Calculated properties

Within LAK on r²SCAN geometries, a Zn atom (bonded to 4 O; 2.40 Å from the defect) at interstitial H (charge -1; as H on metal; nearest metals Ga at 1.6 Å, Zn at 2.4 Å, In at 2.7 Å, In at 3.3 Å and In at 3.3 Å) in In-Ga-Zn oxide (amorphous, 2:1:1 metal atomic ratio) (remark: such values missed their lab check; a learned potential made the glass; usually not the lowest form at this charge) is found to have a zinc-67 quadrupolar coupling C_Q of -24.9 MHz.
Within LAK on r²SCAN geometries, a Zn atom (bonded to 4 O at 1.92 to 2.09 Å) in amorphous indium-zinc oxide (1:1 In:Zn) (defect-free, melt-quenched sample 4) (remark: such values missed their lab check; a learned potential made the glass) is found to have a zinc-67 quadrupolar coupling C_Q of -23.5 MHz.